First-principles data

At the PBEsol + defect scattering theory level, a complex of a Ca-site vacancy and a C interstitial defect in calcium monosilicide (CaSi) (#63) (remark: not checked against measurements; only metastable, as the same atoms are lower as a pair) shows a residual resistivity in the dilute limit (averaged over directions) of 55.0 μΩ cm per at.%.

According to r2SCAN + defect scattering theory, a complex of an Al-site vacancy and a N interstitial defect in Mo₃Al₈ (#12) (vacancy on the 4i Al site whose nearest neighbor is Al at 2.68 Å, cell with β = 101°) (remark: not checked against measurements; only the initial slope, as a whole at.% may add far less; may not be converged with the cell's size) has a residual resistivity in the dilute limit (averaged over directions) of 4570 μΩ cm per at.%, a residual resistivity in the dilute limit (along a) of 3400 μΩ cm per at.%, a residual resistivity in the dilute limit (along b) of 6710 μΩ cm per at.% and a residual resistivity in the dilute limit (along c) of 3680 μΩ cm per at.%.

At the r2SCAN + defect scattering theory level, interstitial N next to a vacancy of Al in Al (Fm-3m) shows a residual resistivity in the dilute limit of 5.35 μΩ cm per at.%.

According to RPBE + defect scattering theory, an added Cl atom in RhSi (Pnma) (having taken the site of one Si, which it pushed off) (remark: not checked against measurements; only the initial slope, as a whole at.% may add far less; less reliable, as a host atom has left its site; may depend on the cell's size) has a residual resistivity in the dilute limit (averaged over directions) of 254 μΩ cm per at.%.

At the LAK + defect scattering theory level, a complex of a Sc-site vacancy and a C interstitial defect in scandium trialuminide (Al₃Sc) (#221) (remark: not checked against measurements; probably only metastable against splitting into two defects) shows a residual resistivity in the dilute limit of 21.3 μΩ cm per at.%.

At the r2SCAN + defect scattering theory level, an added La atom in Al2La (Fd-3m) (having taken the site of one Al, which it pushed off) (remark: not checked against measurements; less reliable, as a host atom has left its site) shows a residual resistivity in the dilute limit of 82.3 μΩ cm per at.%.

According to LAK + defect scattering theory, interstitial N next to a vacancy of Al in Al2Sc (Fd-3m) (remark: not checked against measurements) has a residual resistivity in the dilute limit of 39.0 μΩ cm per at.%.

According to PBEsol + defect scattering theory, a complex of a Co-site vacancy and a Mo interstitial defect in cobalt disilicide (CoSi₂) (#225) (in a hole beside the vacant site) (remark: not checked against measurements) has a residual resistivity in the dilute limit of 23.6 μΩ cm per at.%.